TiNbCN (I-4m2) by GGA-PBE (remark: doubtful: it includes the strain energy of another functional's geometry) => alloy formation enthalpy from the P4/mmm parent compounds TiNbN2 and TiNbC2 -34.44 meV atom⁻¹